Simulation summary

crystal	case	functional	result
pair of neutral Nb and Tl atoms in vacuum	energetically lowest electronic state obtained	scalar-relativistic r²SCAN	energy gap between the two lowest electronic configurations found at 0.35 Å 0.39 eV; energy gap between the two lowest electronic configurations found at 0.4 Å 0.64 eV; energy gap between the two lowest electronic configurations found at 0.45 Å 0.11 eV; energy gap between the two lowest electronic configurations found at 0.5 Å 0.26 eV; energy gap between the two lowest electronic configurations found at 0.6 Å 0.12 eV; energy gap between the two lowest electronic configurations found at 0.7 Å 0.06 eV
an isolated pair of neutral Xe and W atoms	lowest electronic state found	scalar-relativistic r²SCAN	energy gap between the two lowest electronic configurations found at 2 Å 0.55 eV; energy gap between the two lowest electronic configurations found at 2.2 Å 0.03 eV; energy gap between the two lowest electronic configurations found at 2.4 Å 0.44 eV; energy gap between the two lowest electronic configurations found at 2.6 Å 0.67 eV; energy gap between the two lowest electronic configurations found at 2.8 Å 0.78 eV; energy gap between the two lowest electronic configurations found at 3 Å 0.80 eV
an isolated pair of neutral Nb and Hg atoms	lowest electronic state found	scalar-relativistic r²SCAN	energy gap between the two lowest electronic configurations found at 0.9 Å 0.05 eV; energy gap between the two lowest electronic configurations found at 1 Å 0.24 eV; energy gap between the two lowest electronic configurations found at 1.1 Å 0.38 eV; energy gap between the two lowest electronic configurations found at 1.2 Å 0.43 eV; energy gap between the two lowest electronic configurations found at 1.3 Å 0.62 eV; energy gap between the two lowest electronic configurations found at 1.4 Å 0.93 eV
an isolated pair of neutral Li and Mo atoms	lowest electronic state found	scalar-relativistic r²SCAN	energy gap between the two lowest electronic configurations found at 1.8 Å 0.35 eV; energy gap between the two lowest electronic configurations found at 2 Å 0.73 eV; energy gap between the two lowest electronic configurations found at 2.2 Å 0.73 eV; energy gap between the two lowest electronic configurations found at 2.4 Å 0.72 eV